[LDA] Tl₄CdHgTe₄ (space group P2/m): 589 nm reflectivity = 51.21 %, real refractive index (589 nm) = 4.611, real refractive index (193 nm) = 0.909, extinction coefficient k at 193 nm = 1.725